We ran rev-vdW-DF2 on adsorbed CHCHCC on the Si-terminated (011) facet of PtSi (axes chosen so that b < a < c) and found that its net Bader charge of the adsorbate is -1.47 e, its work function change upon adsorption at one adsorbate per 1.58 nm² is -0.20 eV and its highest adsorbate normal-mode frequency (harmonic approximation) is 3058 cm^-1.